DFT results

Y3In (P63/mmc) / DFT-PBEsol / volume per atom 27.5 Å³/atom
zincblende InN / DFT-r2SCAN / bulk modulus B0 139 GPa; vs expt.: InN (wurtzite, P63mc): bulk modulus 125.5 GPa (fitted with unusually high pressure derivative 12.7, angle-dispersive X-ray diffraction)
CaTi2SnO6 (Pmc21) / DFT-r2SCAN / density 4.87 g/cm³ / energy above the convex hull of competing phases 72 meV atom⁻¹ / atomisation energy per atom 6.11 eV per atom
Ti3GeO8 (Cmmm) / DFT-HSE06 / calculated minimum direct energy gap 3.14 eV
Y2Cu3Si (Pmm2) / DFT-r2SCAN / formation energy per atom -0.44 eV per atom
CrPd5As (P4/mmm) / DFT-r2SCAN / volume per atom 15.6 Å³/atom
Gd2MgIr2 (Immm), element: Ir / r²SCAN, with a core hole / average Ir 4f7/2 core-electron binding energy (CEBE) in the core-hole approach 59.54 eV / range of Ir 4f7/2 core-level binding energies across sites 0.00 eV
Sr2Cu3Ge5 (Ibam), (101) facet / the study of adsorption in HSE06 (starting from r²SCAN's structures) / hydrogen adsorption energy calculated with the HSE06 hybrid functional -0.339 eV / E_ads of CO (HSE06) -0.68 eV / HSE06 adsorption energy of H relative to that of CO 0.35 eV
ZrNbSe4 (P2/m), (001) surface / r²SCAN+rVV10 / specific surface energy 0.18 J m⁻²
Sc5Ga2Sb (I4/mcm), (001) facet / RPBE / adsorption energy of atomic oxygen at the GGA-RPBE level -3.319 eV
TiTa2Fe8Al (P3m1) / DFT-r2SCAN / density 9.32 g/cm³ / energy above the convex hull of competing phases 38 meV atom⁻¹ / atomisation energy per atom 5.26 eV per atom / density of states at the Fermi level 0.64 per eV per atom
NiAuBi3 (P21/m) / DFT-PBEsol / formation energy per atom -0.05 eV per atom
GdBiTe3 (R3m) / DFT-r2SCAN / volume per atom 36.1 Å³/atom
Mg3Ir2In2 (P63/mmc), V_Mg (q = 0) defect, Mg-rich / DFT-r2SCAN / ΔEf 1.81 eV
Cu2InAlTe4 (I-4), Mn_Cu defect / the study of a defect (r²SCAN+rVV10, along one configuration coordinate) / defect luminescence FWHM at 300 K 0.15 eV
AgUF6 (P42/mcm) / r²SCAN+rVV10 / volume per atom 15.5 Å³/atom
LaSc7In24S48 (R3) / r²SCANh / volume per atom 22.1 Å³/atom
V3MnIr4 (Cmmm) / DFT-r2SCAN / formation energy per atom -0.54 eV per atom
K2U7O22 (Pbam) / DFT-HSE06 / calculated Eg 3.45 eV
Hf3TiN2 (Amm2) / DFT-r2SCAN / magnetic moment 0.00 Bohr magnetons per atom
RuBe4Zn (F-43m) / DFT-r2SCAN / bulk modulus B0 167 GPa
Bi2SbTe3 (P-3m1) / r²SCAN+rVV10 / density 7.44 g/cm³ / energy above the convex hull of competing phases 8 meV atom⁻¹ / atomisation energy per atom 2.76 eV per atom / density of states at the Fermi level 0.02 per eV per atom
Er3Co2Ga9 (Immm) / DFT-r2SCAN (remark: 4f moments left out) / magnetic moment 0.00 Bohr magnetons per atom
CoAsS (Pca21), (100) facet / RPBE (remark: on (100), C next to Co, O to As) / final-state energy EFS for CO2 dissociation (adjacent fragments, RPBE) 0.87 eV
Sc2MgHf (Pmmn) / DFT-r2SCAN / density 5.25 g/cm³ / energy above the convex hull of competing phases 119 meV atom⁻¹ / atomisation energy per atom 3.95 eV per atom / density of states at the Fermi level 0.82 per eV per atom
KHgSb (P63/mmc) / DFT-r2SCAN / magnetic moment 0.00 Bohr magnetons per atom
Cu2Al2SeS3 (C2), (001) facet / DFT-r2SCAN (remark: from the mean of two faces 0.4 eV apart) / EA (semi-local DFT) 3.53 eV / ionization potential (semilocal DFT) 5.53 eV
HfTaSe4 (C2/m) / r²SCAN+rVV10 / formation energy per atom -1.20 eV per atom
Hf2CuGa3 (R-3m) / DFT-r2SCAN / mean formation energy of a set of vacancies 1.56 eV
ZnZrNb2O8 (C2/c) / HSEsol / calculated Eg 4.96 eV
Ti2SnO6 (P-31m) / G₀W₀@r²SCAN (with r²SCAN's spin-orbit coupling added) / calculated smallest direct gap from G0W0 with spin-orbit coupling 4.10 eV / calculated difference between the direct and fundamental band gaps (G0W0+SOC) 0.48 eV
CaNi4Si (Cmmm) / DFT-r2SCAN / formation energy per atom -0.40 eV per atom